DFT results

| compound | symmetry | system | theory | result |
|---|---|---|---|---|
| W2B | I4/mcm, no. 140 | (101) slab, d_slab = 9.1 Å | PBE | mean NN distance 2.330 Å; vertical distance between the film's topmost and bottommost nuclei 7.454 Å; shortest nearest-neighbor distance 2.298 Å |
| LiHg | R-3m, no. 166 | neutral V_Li, Li-rich limit, 32-atom supercell | PBEsol | E_form 0.93 eV |
| GaTe | - | 2D form | PBE+D3 | E_vac − E_VBM 5.13 eV |
| Ti3VWSi3 | P6322 | - | optB88-vdW | ΔHf -0.58 eV atom⁻¹ |